Simulation summary

A surface Hf atom (bonded to 6 O, and to C of the adsorbate; 0.9 Å below the adsorbate-free surface's top heavy atom) beside intact adsorbed AlMe2Cl on bare monoclinic-phase HfO2 (-111) substrate (surface concentration Γ = 0.76 nm⁻²) was studied in r2SCAN on r2SCAN+rVV10 geometries, where its Bader charge on Hf in the ground state equals 2.64 e and its atoms-in-molecules (AIM) charge on Hf with the core vacancy present and its charge counted equals 2.75 e.